Computed values

Compound & Symmetry & Theory & Result \\
\hline
tetragonal Cs2SnCl2At2 & #139 & SCAN & hole effective mass mh* harmonically averaged over directions 0.363 mₑ \\
monoclinic CaGa2SiO6 & #9 & SevenNet-l3i5 (machine-learned potential) & atomic volume 12 Å3/atom \\
rhombohedral Fe3MnSi4 & #146 & rMS-RPBEl & net magnetic moment μ 0.5 μ_B/atom \\
FrLiHgS2 & I-4m2 & PET-MAD-S 1.6 (machine-learned potential) & GH 17.41 GPa; Hill-averaged Young's modulus 43.10 GPa; C11 57.95 GPa; C12 9.03 GPa; C13 15.49 GPa; C33 50.55 GPa \\